With TASK, we obtain for ZnInGaSe3Te [P1] (-2.4% uniaxial strain along [100]) a calculated smallest valence-to-conduction band gap at the same k-point of 2.255 eV.

Calculations on cubic CuPt7 [Fm-3m] (under 2.5 GPa pressure) with HSE12 yield an electronic DOS in a window of about ±0.2 eV centered on the Fermi energy of 0.594 states/eV per atom.

With DFT-HSE06, we obtain for orthorhombic CdMgSe5Zn3 [Imm2] a calculated band gap of 2.25 eV.

With DFT-PBEsol, we obtain for tetragonal Ag2CuFeO8P2 [P-4] a density ρ of 4.748 g cm⁻³, an avg. NN distance rNN of 1.726 Å, a lattice parameter a of 5.495 Å and an average nearest-neighbor distance at the 4-coordinate P site of 1.555 Å.

Calculations on tetragonal AsCdCo2P [I4mm] with AM05 yield a magnetic moment per atom of 0.05 μB/atom.

Calculations on trigonal Cd5MgS4Te2 [P3m1] with DFT-HSE06 yield a calculated band gap of 0.80 eV.

Calculations on nickeline (AsNi) ((10-10) plane strained biaxially by +3%, remaining dimensions unchanged) with PET-OMat-S (machine-learned potential) yield a lowest zone-centre optic mode frequency (negative when imaginary) of 96.36 cm⁻¹.

Calculations on trigonal GeS6Sn3Te2 [P3m1] (shear strain of +2.25% between the [11-20] and [1-100] directions) with r2SCAN+D3(BJ) yield a strain energy of 0.800 meV atom⁻¹ and a tangential stress of 0.548 GPa.

With vdW-DF, we obtain for trigonal IrRu [P-3m1] (ε_biax = -3% in the (0001) plane) a mean Fermi velocity ⟨vF⟩ of 5.007 10⁵ m/s, a strain energy of 50.72 meV atom⁻¹ and an average in-plane normal stress (+ tensile, − compressive) of -20.16 GPa.

Calculations on trigonal AuCuIn2Pb4 [P3m1] with BLYP (remark: doubtful) yield an electronic DOS in a window of about ±0.2 eV centered on the Fermi energy of 0.440 states/eV per atom.

With DFT-HSE06, we obtain for SrAg2SnS3Se [P1] (-0.75% uniaxial strain along [010]) a largest Sr–ligand distance in the first coordination shell of 3.440 Å and a mean lateral strain ε_lat of 0.246 %.

With DFT-r2SCAN, we obtain for orthorhombic CuO6Ta2 [Cmmm] a heat of formation of -2.53 eV/atom.